Ru(C2H5)(a) → Ru(CH3CH)(a) + H(a) on the Ru(10-15) facet by RPBE//rev-vdW-DF2 -> activation energy (E_a) relative to the adsorbed reactant state 0.35 eV
reaction Mo(N(CH3)2)3* → Mo(N(CH3)2)2* + N(CH3)2* on Mo(321) by RPBE//rev-vdW-DF2 (remark: the top lies below the separated reactants or products) -> activation energy (E_a) relative to the adsorbed reactant state -0.02 eV
dissociation step *RhCl(CO)2 → *RhCl(CO) + *CO on the (111) facet of Rh by r2SCAN+rVV10//rev-vdW-DF2 (remark: the same calculation in rev-vdW-DF2 missed its lab check; the slab's lower magnetic state isn't used) -> activation energy (E_a) relative to the adsorbed reactant state 0.31 eV, apparent activation energy relative to the gas-phase reactant -3.82 eV
dissociation step *SiCl(CH3)3 → *SiCl(CH3)2 + *CH3 on the (111) facet of Ir by rev-vdW-DF2 (remark: this method missed its lab check; a lower path, on which other bonds change too, may exist) -> activation energy (E_a) relative to the adsorbed reactant state 1.39 eV, apparent activation energy relative to the gas-phase reactant 0.76 eV